Simulation summary

## Ni at the Σ5 (001) twist grain boundary in bcc Mo, most stable site, one solute atom per 0.99 nm²
DFT-r2SCAN results
d_min(Ni-Mo) at the Ni solute: 2.50 Å
net Bader charge of the Ni solute: -0.64 e
site volume of the Ni solute from Voronoi tessellation: 14.6 Å^3

## bare (0001) β-Si3N4, C atom (in C4F5; bonded to F and 2 C; one of 2 alike) of reacted octafluorocyclobutane (split into C4F5 (on N and Si) and 3 × F (on Si)), adsorbate coverage of 0.67 per nm²
r²SCAN ΔSCF on r²SCAN+rVV10 geometries results
remark: not checked against measurements; the surface is metastable, as it has a lower form; other products may be lower
initial-state part of the C 1s shift (relative to C bonded to 2 F and 2 C in gaseous C4F8): -1.59 eV

## SiBrI2_ad → SiI2_ad + Br_ad on TiSi2(021) (C49 phase, Si termination, axes b > c > a)
RPBE//rev-vdW-DF2 results
remark: the surface itself rearranges; an adsorbate has partly split
Ea from the adsorbed reactant: 0.48 eV

## AlN in the flat-layer P6_3/mmc-type hexagonal structure (planarity imposed), cation sites 6.25% occupied by Zr and 2.08% vacant for charge neutrality, Al44Zr3N48 SQS supercell, one configuration, coherent with wurtzite (0001) at -1% biaxial strain
DFT-r2SCAN results
remark: not checked against measurements
unit-cell parameter a: 3.121 Å
cell parameter c: 4.520 Å

## near-interface Ge dangling bond (back-bonds to 2 Ge, 1 O) with its Ge replaced by P, GeO2 on Ge(001), 0.8 Å from interface 1 on the Ge side
DFT-HSE06 results
remark: one site in one model; one charge is only metastable; this method missed its lab check
(+1/0) charge transition level above the Ge VBM: -0.57 eV

## defect complex of C_O and H near the interface of amorphous HfO2 on amorphous InGaZnO4, 6.1 Å deep in a-InGaZnO4, measured from interface 1
DFT-r2SCAN results
remark: one site in one model; includes a wider rearrangement of the stack; an unsure charge correction; the passivant doesn't stay bonded at the defect; its depth differs with its charge; not checked against measurements
passivation reaction energy referenced to H2 molecules, with the Fermi level at mid-gap of amorphous InGaZnO4 (negative = exothermic): -1.52 eV

## interstitial Cu near the interface of HfO2/SiO2 on Si(001) (model 2), 2.4 Å into the amorphous SiO2 from interface 3, the second interface of SiO2 with HfO2, bonded to 2 O at charge +1, Fermi level at the VBM of Si, against fcc Cu
DFT-HSE06 results
remark: one site in one model; a hybrid's energy for a metal is a doubtful reference; not checked against measurements
formation energy (q = +1): 1.20 eV

## Si (elemental silicon), In–Ni defect pair (In_Si–Ni_i), net magnetization 1 μB (q = 0), 0 μB (q = -1), metastable geometry for q = 0
DD-r²SCAN results
remark: depends on the cell's size; from an extrapolated curve; such barriers missed their lab check, and real ones can be far lower
height of the crossing point above the initial-state minimum in the configuration coordinate diagram, hole capture at q = -1: 0.76 eV